Calculated properties

Calculations on gaseous triplet PtO(PF3)3 with ωB97X-D3(BJ) (remark: a species has a lower, rearranged form; a species is a high-lying triplet, not what would really form) yield a μ of 2.17 D. With r2SCAN+rVV10, we obtain for the band of the in-plane vibration of H bonded to three Ru (mixed with the up-and-down vibration of H bonded to three Ru; the higher in wavenumber of 2 such; 3 modes per cell) at the reacting site before the step SiH2* → SiH* + H* (earlier: SiH4 dissociates at its bond to H, then the fragment gives H to the face) on uncovered (0001) face of ruthenium (lateral cell size 1.0 nm²) (remark: such values missed their lab check in r2SCAN+rVV10; one H had left the Si atom beforehand, which the equation doesn't show) a harmonic wavenumber of the lowest mode in the band of 742 cm^-1 and a harmonic frequency ω of the band's highest-frequency mode of 765 cm^-1. With r²SCAN, we obtain for a pair of substitutional ruthenium (replacing molybdenum) and interstitial hydrogen atoms in Mo (Im-3m) (108-site cell, d_pair = 2.85 Å, 2 host neighbors in common, CN(H–Mo) = 4) a d_min(H-Mo) of 1.83 Å. Calculations on a C atom (bonded to 3 H and N, and to Hf of the surface) of intact adsorbed ZrCp(NMe2)3 on clean m-HfO2(-111) (surface concentration Γ = 0.76 nm⁻²) with r2SCAN ΔSCF on r2SCAN+rVV10 geometries (remark: its lab check passed, but had no case like this) yield a C 1s core-level binding energy (CLBE, from the surface's pre-adsorption vacuum level, aligned to one measured peak) of 290.95 eV.